According to B2GP-PLYP-D3(BJ)//ωB97X-D3(BJ), the gas-phase dissociative ionization e⁻ + Si(OH)(OEt)2 → Si(OH)(OEt) + OEt⁺ (rearranged) + 2 e⁻ (remark: not checked against measurements) has a thermochemical threshold at 0 K of 9.13 eV.
At the B2GP-PLYP-D3(BJ)//ωB97X-D3(BJ) level, the AsH₂⁺ + NH₂ + 2e⁻ channel in electron ionization of gas-phase AsH₂(NH₂) (remark: not checked against measurements) shows a thermochemical threshold at 0 K of 12.00 eV.
According to PBE0-D3(BJ)//ωB97X-D3(BJ), the gas-phase dissociative electron attachment e⁻ + nPrCOOH → CH3CH2CHC(O)OH⁻ + H (parent molecule: butyric acid) (remark: not checked against measurements) has a thermochemical threshold at 0 K of 2.32 eV.
At the PBE0-D3(BJ)//ωB97X-D3(BJ) level, the gas-phase ion-pair formation e⁻ + GaCl3(NMe3) → GaCl2(NMe3)⁺ + Cl⁻ + e⁻ (remark: not checked against measurements) shows a thermochemical threshold at 0 K of 7.29 eV.
According to CCSD(T)//ωB97X-D3(BJ), the gas-phase dissociative ionization e⁻ + BH2(OEt) → BH(OEt)⁺ + H + 2 e⁻ (remark: not checked against measurements) has a thermochemical threshold at 0 K of 10.58 eV.
According to r²SCAN-D4//ωB97X-D3(BJ), ZrCl₃⁻ formation by electron attachment to gas-phase ZrCl₃Br with loss of a neutral bromine atom (remark: not checked against measurements; a ground state's spin is unsure) has a thermochemical threshold at 0 K of 3.01 eV.
According to r²SCAN-D4//ωB97X-D3(BJ), dissociative ionization of gaseous RuF₅ into RuF₄ + F⁺ + 2 e⁻ by electron impact (remark: not checked against measurements) has a thermochemical threshold at 0 K of 20.57 eV.
At the ωB97M-V//ωB97X-D3(BJ) level, the gas-phase dissociative ionization e⁻ + GaOBr → GaO⁺ + Br + 2 e⁻ (remark: not checked against measurements; unsure, as CCSD(T) disagrees) shows a thermochemical threshold at 0 K of 12.80 eV.
According to PBE0-D3(BJ)//ωB97X-D3(BJ), the gas-phase ion-pair formation e⁻ + ZrCp(NMe2)2 → Zr(NMe2)2⁺ + Cp⁻ + e⁻ (remark: not checked against measurements) has a thermochemical threshold at 0 K of 8.07 eV.
According to r²SCAN-D4//ωB97X-D3(BJ), SiH(OSiH₃)⁻ formation by electron attachment to gas-phase SiH₂(OSiH₃) with loss of a neutral hydrogen atom (remark: not checked against measurements) has a thermochemical threshold at 0 K of 1.74 eV.
According to r²SCAN-D4//ωB97X-D3(BJ), the gas-phase dissociative ionization e⁻ + AlMe2(CH2SiMe3) → AlMe(CH2SiMe3)⁺ (rearranged) + CH3 + 2 e⁻ (remark: not checked against measurements) has a thermochemical threshold at 0 K of 8.96 eV.
According to PBE0-D3(BJ)//ωB97X-D3(BJ), the fragmentation of gaseous SiO(OH) into SiO and OH⁻ upon electron capture (remark: not checked against measurements) has a thermochemical threshold at 0 K of 1.13 eV.
According to ωB97M-V//ωB97X-D3(BJ), the gas-phase dissociative ionization e⁻ + CF3COMe → CF3CO⁺ + CH3 + 2 e⁻ (parent molecule: 1,1,1-trifluoroacetone) has a thermochemical threshold at 0 K of 12.38 eV.
At the r²SCAN-D4//ωB97X-D3(BJ) level, the gas-phase dissociative electron attachment e⁻ + Ta(NtBu)(NMe2)3 → Ta(NtBu)(NMe2)2 + NMe2⁻ (remark: not checked against measurements) shows a thermochemical threshold at 0 K of 3.35 eV.
According to ωB97M-V//ωB97X-D3(BJ), the gas-phase ion-pair formation e⁻ + SbPhCl2 → SbPhCl⁺ + Cl⁻ + e⁻ (remark: not checked against measurements) has a thermochemical threshold at 0 K of 7.22 eV.
At the r²SCAN-D4//ωB97X-D3(BJ) level, the gas-phase dissociative electron attachment e⁻ + [Cu(iPr-amd)]2 → Cu(iPr-amd)⁻ (rearranged) + Cu(iPr-amd) (iPr-amd: N,N'-diisopropylacetamidinato) (remark: not checked against measurements) shows a thermochemical threshold at 0 K of 3.67 eV.
At the ωB97M-V//ωB97X-D3(BJ) level, the gas-phase dissociative electron attachment e⁻ + 1,3-C4H6 → CH2CHCHCH + H⁻ (parent molecule: 1,3-butadiene) (remark: not checked against measurements) shows a thermochemical threshold at 0 K of 4.00 eV.
At the PBE0-D3(BJ)//ωB97X-D3(BJ) level, free-electron attachment to gas-phase Ir(OH) producing the atomic iridium anion and neutral OH (remark: not checked against measurements) shows a thermochemical threshold at 0 K of 1.81 eV.
According to PBE0-D3(BJ)//ωB97X-D3(BJ), the gas-phase dissociative ionization e⁻ + Si(vinyl)Cl → Si(vinyl)⁺ + Cl + 2 e⁻ (remark: not checked against measurements) has a thermochemical threshold at 0 K of 11.32 eV.
According to B2GP-PLYP-D3(BJ)//ωB97X-D3(BJ), the FeCl₂(CO)⁺ + CO + 2e⁻ channel in electron ionization of gas-phase FeCl₂(CO)₂ (remark: not checked against measurements) has a thermochemical threshold at 0 K of 10.07 eV.
At the B2GP-PLYP-D3(BJ)//ωB97X-D3(BJ) level, the gas-phase ion-pair dissociation e⁻ + SiFBr₂I → SiFBrI⁺ + Br⁻ + e⁻ (remark: not checked against measurements) shows a thermochemical threshold at 0 K of 8.26 eV.
According to B2GP-PLYP-D3(BJ)//ωB97X-D3(BJ), the gas-phase dissociative ionization e⁻ + W(iPr)F5 → WF5 + iPr⁺ + 2 e⁻ (remark: not checked against measurements) has a thermochemical threshold at 0 K of 9.28 eV.
According to B2GP-PLYP-D3(BJ)//ωB97X-D3(BJ), the gas-phase ion-pair formation e⁻ + AlCl2(NMe2) → AlCl(NMe2)⁺ + Cl⁻ + e⁻ (remark: not checked against measurements) has a thermochemical threshold at 0 K of 8.60 eV.
According to r²SCAN-D4//ωB97X-D3(BJ), the gas-phase reaction e + ZnI → I⁺ + Zn + 2e (remark: not checked against measurements) has a thermochemical threshold at 0 K of 11.68 eV.